DFT results

With HSE06 hybrid DFT, we obtain for a CrRh₂Te₄(110) slab (space group C2/m) (11.3 Å film) (remark: doubtful: it includes the strain energy of another functional's geometry) a γ_surf of 0.7 J/m^2. With HSE06 hybrid DFT, we obtain for a LiYPo₂(112̄0) slab (space group R3̄m) (13.1 Å film) a γ_surf of 0.5 J/m^2. Calculations on the (010) surface of Rb2P2MnS6 (space group P21/c) (6.1 Å film) with GAM (remark: doubtful: it includes the strain energy of another functional's geometry) yield a γ_surf of 0.1 J/m^2. With r2SCAN meta-GGA, we obtain for a CaTaIr(101) slab (space group P4/nmm) (15.0 Å film) a γ_surf of 1.6 J/m^2. With HSE06 hybrid DFT, we obtain for an AuSn₄Sb₃(110) slab (space group Pmn2₁) (12.0 Å film) (remark: doubtful: it includes the strain energy of another functional's geometry) a γ_surf of 0.4 J/m^2. With PET-OMat-S (machine-learned potential), we obtain for a MoFe₂Al(110) slab (space group Fm3̄m) (4.1 Å film) (remark: not the ground state) a γ_surf of 2.2 J/m^2. Calculations on a Fe₆Co₅Ni(101̄0) slab (space group P3̄m1) (10.3 Å film) with DFT-LDA (remark: doubtful: it includes the strain energy of another functional's geometry) yield a γ_surf of 3.3 J/m^2. With HSE06 hybrid DFT, we obtain for a (110) slab of BaSiF₆ (barium hexafluorosilicate) (space group Fm3̄m) (12.1 Å film) a γ_surf of 0.5 J/m^2. Calculations on a Ti₂Co₂Pd(101) slab (space group P4/mbm) (5.3 Å film) with MACE-MPA-0 (machine-learned potential) yield a γ_surf of 2.1 J/m^2. With vdW-DF-cx, we obtain for a MnNi₅(100) slab (space group Cmmm) (7.0 Å film) (remark: doubtful: it includes the strain energy of another functional's geometry) a γ_surf of 3.0 J/m^2. With rMS-RPBEl, we obtain for a HfTa₂Al₂(101) slab (space group P4/mbm) (10.8 Å film) (remark: doubtful: it includes the strain energy of another functional's geometry) a γ_surf of 2.3 J/m^2. Calculations on an Al₅PSb₄(112̄0) slab (space group R3m) (8.5 Å film) with r2SCAN meta-GGA yield a γ_surf of 0.6 J/m^2. With PET-OMat-S (machine-learned potential), we obtain for a CdZn₄Te₅(100) slab (space group I4̄) (14.6 Å film) a γ_surf of 0.4 J/m^2. Calculations on the (101) surface of Lu2MoO6 (space group I-42m) (15.4 Å film) with mBEEF (remark: doubtful: it includes the strain energy of another functional's geometry) yield a γ_surf of 0.9 J/m^2. Calculations on a CoSeS(001) slab (space group P2₁3) (11.1 Å film) with MACE-MPA-0 (machine-learned potential) yield a γ_surf of 0.4 J/m^2. With optPBE-vdW, we obtain for the (001) surface of Ag2In (space group Pnma) (13.2 Å film) (remark: doubtful: it includes the strain energy of another functional's geometry) a γ_surf of 0.7 J/m^2. Calculations on the (11-20) surface of SrZn3 (space group R-3m) (4.3 Å film) with MACE-MPA-0 (machine-learned potential) yield a γ_surf of 0.7 J/m^2. With vdW-DF3-opt1, we obtain for a (001) slab of CsBF₄ (cesium tetrafluoroborate) (space group Pnma) (11.5 Å film) (remark: doubtful: it includes the strain energy of another functional's geometry) a γ_surf of 0.2 J/m^2. With HSE06 hybrid DFT, we obtain for a Hf₂Ru₆C(111) slab (space group Fm3̄m) (13.7 Å film) (remark: doubtful: it includes the strain energy of another functional's geometry) a γ_surf of 2.8 J/m^2. With optB86b-vdW, we obtain for a Sr₂CaAu(110) slab (space group Pnma) (9.4 Å film) (remark: doubtful: it includes the strain energy of another functional's geometry) a γ_surf of 0.6 J/m^2. Calculations on an In₆HgTe₄(110) slab (space group P1̄) (4.0 Å film) with r²SCAN+SOC (remark: doubtful: it includes the strain energy of another functional's geometry) yield a γ_surf of 0.2 J/m^2. With HSE06 hybrid DFT, we obtain for a MoCu₅(110) slab (space group P4/mmm) (9.0 Å film) (remark: doubtful: it includes the strain energy of another functional's geometry) a γ_surf of 1.7 J/m^2. With GGA-PBEsol, we obtain for the (100) surface of BeZn2Te3 (space group Imm2) (6.3 Å film) a γ_surf of 0.4 J/m^2. With r2SCAN meta-GGA, we obtain for an Y₃GeTe₂(101̄0) slab (space group P3̄m1) (11.0 Å film) a γ_surf of 1.1 J/m^2. Calculations on the (010) surface of Nb4Ni (space group Fmmm) (8.6 Å film) with SOGGA (remark: doubtful: it includes the strain energy of another functional's geometry) yield a γ_surf of 2.5 J/m^2. With HISS, we obtain for a (110) slab of NpO₂ (neptunium dioxide) (space group Fm3̄m) (7.5 Å film) (remark: doubtful: it includes the strain energy of another functional's geometry) a γ_surf of 1.4 J/m^2. Calculations on a Nb₄Ru₅Ir(001) slab (space group P1̄) (12.2 Å film) with HSE06 hybrid DFT (remark: doubtful: it includes the strain energy of another functional's geometry) yield a γ_surf of 3.0 J/m^2. Calculations on a KNa₂CrO₄(100) slab (space group I4̄2m) (11.5 Å film) with GGA-PBEsol yield a γ_surf of 0.4 J/m^2. Calculations on a (110) slab of CdF₂ (cadmium fluoride) (space group P4₂/mnm) (10.8 Å film) with SevenNet-0 (machine-learned potential) yield a γ_surf of 0.4 J/m^2. Calculations on a CaPt₂GaSi(100) slab (space group P4/nmm) (4.1 Å film) with PET-MAD-S 1.6 (machine-learned potential) yield a γ_surf of 1.1 J/m^2. Calculations on the (001) surface of Sr8N4O (space group F-43m) (16.2 Å film) with mBEEF (remark: doubtful: it includes the strain energy of another functional's geometry) yield a γ_surf of 0.4 J/m^2. Calculations on the (100) surface of Mg4MnSTe4 (space group I-4) (14.7 Å film) with r2SCAN meta-GGA (remark: doubtful: it includes the strain energy of another functional's geometry) yield a γ_surf of 0.7 J/m^2.